Simulation summary

Compound; Symmetry; System; Theory; Remark; Result
NTc; P6_3/mmc; under biaxial strain of +2.4% in the (0001) plane; PBE; -; "a-axis length 2.874 Å; c lattice constant 5.547 Å; density 9.367 g/cm³; average nearest-neighbor distance ⟨dNN⟩ 2.162 Å; d_min(Tc–first shell) 2.162 Å; longest Tc bond length in the first coordination shell 2.162 Å"
CGe2Si; P3m1; under biaxial strain of +3% in the (0001) plane; PBE; doubtful; density of states within about 0.2 eV of the Fermi energy 0.103 states/eV per atom